Calculated properties

CH3CH(CH3)CH2CH(CH3)CH3(ads) → CH3CH(CH3)CH2C(CH3)CH3(ads) + H(ads) on the Ru(0001) surface
functional: r²SCAN+rVV10//rev-vdW-DF2
remark: the same calculation in rev-vdW-DF2 missed its lab check
activation barrier from the adsorbed reactant: 0.77 eV
energy of the transition state relative to the gas-phase reactant: -0.20 eV

reaction Mo(CH2CHCH2)Cp(CO)2* → Mo(cyclo[CCHCHCHCH])(CH2CHCH2)(CO)2* + H* on Mo(110) precovered with 1.7 (Cp) per nm², slab cell with a surface area of 1.75 nm²
functional: RPBE//rev-vdW-DF2
remark: an adsorbed state may be short-lived
activation barrier from the adsorbed reactant: 1.71 eV